Computed values

Compound	Symmetry	Functional	K$_0$ [GPa]
RbAgH3	I4/mmm	HSE06 hybrid DFT	13